Simulation summary

Q: What does CCSD(T)//ωB97X-D3(BJ) give for the gas-phase ion-pair formation e⁻ + VO(OMe)2 → V(OMe)2⁺ + O⁻ + e⁻ (remark: not checked against measurements; some of this molecule's thresholds have a large triples correction)?
A: The thermodynamic threshold (T = 0 K) is 12.01 eV.

Q: What does PBE0-D3(BJ)//ωB97X-D3(BJ) give for the reaction MoCl2(CO)2(g) + e⁻ → MoCl2(CO)(g) + CO⁺(g) + 2e⁻ (remark: not checked against measurements; a ground state's spin is unsure)?
A: The thermodynamic threshold (T = 0 K) is 15.89 eV.